Relaxed structures from a DFT study of a recoiling In atom in InGaAs2; CuAu-ordered zinc blende structure, bonded to 4 As, 144-atom cell at 0 K, 50° from pointing at a bonded neighbour, on a line that passes 2.0 Å from the As atom 1.7 Å ahead

They can include metastable forms, forms that only their symmetry keeps from distorting, and reference structures, such as a clean host or a free molecule. Many lattices were held, and may come from another functional. Learned potentials proposed many of the starting structures, and made any amorphous part.

A supercell after a recoil (72 As, 36 Ga and 36 In atoms), relaxed in r2SCAN:
144
Lattice="12.4592 0 11.8422 0 12.4592 11.8422 -12.4592 0 11.8422" pbc="T T T"
As -2.07 0.009 4.422
As 2.026 0.01 4.357
In -4.137 0.01 6.031
In 0.015 0.011 6.006
In 0.004 4.197 6.014
As -4.184 2.073 7.636
As -0.047 2.097 7.595
As 4.153 2.216 7.557
As 0.001 6.256 7.623
In 4.156 0.013 8.951
Ga -2.115 2.094 8.984
Ga 1.96 2.231 8.986
Ga 6.348 2.234 8.983
Ga -2.075 6.24 8.986
Ga 2.061 6.313 9.001
Ga -6.243 1.948 9.063
As -2.149 0.009 10.34
As 10.454 0.01 10.341
As -2.101 4.164 10.349
As -2.05 8.315 10.349
As 1.971 0.005 10.409
As 6.342 0.012 10.406
As -6.265 4.108 10.351
As 2.065 4.234 10.385
As 6.246 4.236 10.384
As 2.113 8.37 10.352
As -10.025 0.01 10.529
As -6.588 0.008 10.527
In -12.267 0.009 11.854
In -4.347 0.009 11.853
In -4.194 4.13 11.941
In 0.042 8.347 11.943
In -8.306 3.981 12.025
In -0.043 4.182 11.953
In 4.156 4.224 11.962
In 8.355 4.185 11.951
In -4.107 8.294 11.954
In 4.155 8.494 12.026
In -0.223 0.01 12.079
In 4.159 0.007 12.122
In 8.53 0.01 12.083
As -8.307 1.732 13.341
As -4.19 2.053 13.527
As -4.145 6.22 13.537
As -0.005 6.257 13.537
As 4.156 6.306 13.53
As 0.038 10.424 13.527
As -0.018 2.121 13.574
As 8.328 2.125 13.574
As 4.156 2.151 13.575
Ga -10.252 2.089 14.785
Ga -6.36 2.089 14.783
Ga 2.209 10.39 14.783
Ga -2.137 2.09 14.904
Ga 2.065 2.083 14.938
Ga 6.246 2.086 14.939
Ga 10.446 2.09 14.906
Ga -2.075 6.24 14.906
Ga 2.079 6.228 14.887
Ga 6.231 6.228 14.889
Ga -6.229 6.252 14.886
Ga -2.012 10.385 14.905
As -6.174 0.009 16.198
As -10.419 4.151 16.213
As -6.194 4.151 16.214
As 2.044 8.328 16.215
As 6.266 8.328 16.215
As -2.076 0.009 16.263
As 2.08 0.01 16.285
As 6.23 0.01 16.282
As -2.074 4.164 16.27
As 2.079 4.168 16.275
As 6.231 4.169 16.277
As 10.383 4.165 16.271
As -6.226 8.309 16.277
As -2.075 8.313 16.274
In 4.156 12.456 17.648
In -8.307 4.377 17.689
In 4.155 8.105 17.694
In -4.161 0.009 17.844
In -0.012 0.012 17.878
In 4.157 0.011 17.899
In 0.001 4.138 17.872
In 4.154 4.122 17.882
In 8.309 4.137 17.878
In -4.154 4.196 17.853
In -4.15 8.339 17.879
In 0.008 8.283 17.857
In 8.305 8.281 17.855
In -8.304 8.355 17.881
As -4.104 2.095 19.433
As 4.153 10.26 19.407
As -0.047 10.384 19.437
As 8.356 10.382 19.434
As 0.03 2.076 19.478
As 4.152 2.08 19.489
As 0.001 6.222 19.466
As 4.153 6.22 19.487
As 8.308 6.223 19.467
As -8.305 6.257 19.486
As -4.151 6.253 19.468
As -8.305 10.398 19.487
As -4.183 10.405 19.477
Ga -2.039 2.094 20.825
Ga -2.075 6.239 20.827
Ga 2.063 6.163 20.844
Ga 6.246 6.166 20.843
Ga -6.215 6.314 20.843
Ga 1.956 10.25 20.835
Ga 6.353 10.251 20.832
Ga -2.114 10.385 20.824
Ga 10.421 10.384 20.826
Ga 2.089 1.947 20.904
Ga -10.368 10.53 20.905
Ga -6.243 10.53 20.901
As 2.112 4.105 22.194
As -2.048 4.164 22.189
As 2.063 8.242 22.227
As 6.246 8.245 22.227
As -2.102 8.314 22.189
As -6.265 8.372 22.192
In 0.042 4.13 23.785
In -4.194 8.346 23.782
In -0.045 8.293 23.794
In 4.155 8.254 23.803
As -8.303 10.743 25.183
As 0.038 2.053 25.37
As -0.006 6.22 25.379
As 4.153 6.17 25.371
As -4.146 6.258 25.379
As 4.156 10.324 25.42
As -4.189 10.423 25.368
As -0.017 10.355 25.414
As 8.327 10.355 25.418
Ga -6.357 10.39 26.628
Ga -2.076 6.24 26.748
Ga 2.077 6.252 26.729
Ga -2.136 10.389 26.743
Ga 2.064 10.394 26.782
Ga 6.246 10.393 26.783
As -2.075 8.314 28.111
As 2.078 8.31 28.118
In 0 8.342 29.716
As 0.032 10.405 31.32
